| Formula | Space group | Functional | Sommerfeld coefficient γ in r2SCAN, with any correction for spin-orbit coupling [mJ/(mol K²)] |
|---|---|---|---|
| Nb4MoGaAl2 | Fmmm | r2SCAN with the coupling to phonons | 21.16 |